Computed values

- Ba2MgB2S6(100) surface [#12], 9.9 Å film: rSCAN electron affinity 2.34 eV
- GaAlNAs(110) surface [#17], 10.7 Å film: HSEsol (remark: doubtful: this k-mesh is coarse for a metal) electron affinity 4.52 eV
- Ge4S2SeTe(11-20) surface [#160], 9.8 Å film: HSEsol electron affinity 3.99 eV
- Ba2SrS3(10-10) surface [#164], 11.4 Å film: HSE06 electron affinity 2.13 eV